Calculated properties

We ran DFT (PBEsol) on Al5P2AsSb2(11-20) surface in R3m (slab thickness = 4.1 Å) and found that its electron affinity is 3.83 eV.

We ran DFT (PBEsol) on S substituting for N in Sc4InGaN2 in P-6m2 (1 in 8) and found that its density of states within about 0.4 eV of the Fermi level is 0.506 states/eV per atom.

We ran DFT (r2SCAN) on Al5AsTe3Se in Imm2 and found that its volume is 22.7 Å³ per atom.

We ran DFT (PBEsol) on Ca4Mg in P-421c and found that its formation energy is 0.05 eV per atom.